crystal, symmetry, case, functional, remark, conduction-band effective mass [m0]
CaSrZr2O6, No. 123, -, DFT-PBE, -, 0.50
ScPO4, I-4, +1.6% biaxial strain in the (001) plane, DFT-r2SCAN, doubtful, 0.87
2H-tungsten telluride, -, -, optB86b-vdW, -, 0.42
Ba2SrZr3O9, No. 123, -, vdW-DF-cx, -, 0.49